First-principles data

AgInAsCl in P3m1, +1% biaxial strain in the (0001) plane by PET-MAD-S 1.6 (machine-learned potential) (remark: without LO-TO splitting) => highest optical phonon frequency at Γ 233 cm^-1
KCNSe in Pbcm by r²SCAN (remark: doubtful) => direction-averaged hole mass mh (harmonic mean) 1.411 mₑ